When Mn3GaN (Pm-3m) is measured, the ordered moment is 2.34 μB (cubic, for Mn, 4.2 K).
Q: What does DFT (PBEsol) give for cubic manganese gallium nitride [No. 221]?
A: The elastic constant C44 is 127.0 GPa, the largest spin moment on one atom is 0.975 μB, the Poisson's ratio (Hill average) is 0.259, the longitudinal speed of sound in a polycrystal is 7.615 km/s, the transverse speed of sound in a polycrystal is 4.344 km/s and the elastic Debye temperature is 659.7 K.

Task: estimate the DFT (PBEsol) result for orthorhombic MoCrW2O12 [No. 44] (at 4 GPa).
Answer: volume 13.2 Å³ per atom

Task: estimate the HSE06@PBE result for trigonal MgCdSSe [No. 156].
Answer: theoretical band gap 2.33 eV

Task: estimate the SCAN result for hexagonal W3Nb2C2N3 [No. 187] (remark: doubtful: it includes the strain energy of another functional's geometry).
Answer: formation energy -0.48 eV per atom